tantalum selenide TaSe2 in No. 42, +2% biaxial (010) strain at constant perpendicular cell length by rVV10 → DOS within ~0.2 eV of EF 0.899 states/eV per atom, average Fermi velocity 2.383 10⁵ m/s, strain energy 10.90 meV/atom, average of the two in-plane principal stresses (tension taken as positive) 3.607 GPa
V2Pt6B in Fm-3m by DFT-LDA → DOS within ~0.2 eV of EF 1.018 states/eV per atom, spin polarization around the Fermi energy 96.17 %, largest local spin magnetic moment μ_spin 2.268 μB
intermetallic TaFe6Cd in No. 123 by LAK → DOS within ~0.2 eV of EF 0.614 states/eV per atom, spin polarization around the Fermi energy -31.95 %, largest local spin magnetic moment μ_spin 2.629 μB
uranium chromium carbide UCr4C4 in No. 87 by LDA+SOC → DOS within ~0.2 eV of EF 1.000 states/eV per atom
wurtzite MnTe, under biaxial strain of +2% in the (10-10) plane by WC (remark: not the ground state) → DOS within ~0.2 eV of EF 0.579 states/eV per atom, average Fermi velocity 1.264 10⁵ m/s, spin polarization around the Fermi energy -75.50 %, largest local spin magnetic moment μ_spin 4.315 μB [expt.: unstrained MnTe (NiAs type, P63/mmc): ordered moment 5 μB (for Mn)]
intermetallic Hf3Zr3GaBi2 in No. 189, under biaxial strain of +4.5% in the (11-20) plane by r2SCAN meta-GGA → DOS within ~0.2 eV of EF 0.280 states/eV per atom, strain energy 48.27 meV/atom, average of the two in-plane principal stresses (tension taken as positive) 7.319 GPa
sodium copper lanthanum phosphide NaCu2LaP2 in No. 164 by DFT (PBEsol) → DOS within ~0.2 eV of EF 0.133 states/eV per atom
SnGe3C2 in P3m1 by WC → DOS within ~0.2 eV of EF 0.127 states/eV per atom